formula	case	method	remark	electron barrier (interface that the polarization points away from) [eV]	electron barrier (interface that the polarization points toward) [eV]	hole barrier (interface that the polarization points away from) [eV]	hole barrier (interface that the polarization points toward) [eV]
short-circuited Pt(001)/BaTiO₃(001)/Pt(001) capacitor with a tetragonal P4mm film	17 cation planes thick, ending in BaO, at -3% biaxial strain, fcc Pt strained to fit the film, single domain	LDA on r2SCAN+rVV10 geometries	the same calculation in HSE06 missed its lab check; an interface reacted	0.30	0.55	1.53	1.28